DFT-r2SCAN gives Br₃LiSn (P2₁/m, monoclinic) a mean distance from Sn to its 6 nearest neighbours of 3.009 Å.

DFT-HSE06 gives CaSnPb3S5 (Imm2) a mean distance from Sn to its 6 nearest neighbours of 2.944 Å.

DFT-r2SCAN predicts that Sn5Se6 (C2/m) has a mean distance from Sn to its 6 nearest neighbours of 2.929 Å.